Computed values

HSE06-D3(BJ)//r²SCAN+rVV10 with a ωB97M-V cluster correction run on otherwise saturated H/Si(110) surface, reaction Si(SiH3)4(g) → Si(SiH3)3* + SiH3* (dissociative adsorption) at two bonded surface atoms (bare Si and bare Si), computational cell spanning 1.25 nm^2 (remark: r2SCAN+rVV10 missed its lab check on barriers) finished: intrinsic activation energy (adsorbed state to transition state) = 0.86 eV, transition-state energy relative to the separated reactants = 0.04 eV, activation energy of the backward reaction = 2.59 eV, effective activation barrier E_eff (maximum height of any state above any preceding state) = 0.86 eV